Ge(110) with a single hydrogen atom chemisorbed on each first-layer germanium atom, etch step (*Ge)(*GeH)2GeH + NF2(g) → (*Ge)(*GeH)2Ge• + NHF2(g) (NF2• taking H), lateral cell size: 1.36 nm² / r²SCAN+rVV10 (remark: its k-points omit Γ, so the gap may be too wide) / lowest unoccupied eigenvalue of the reacted slab, referenced to the vacuum level, with no gas-phase products present -4.05 eV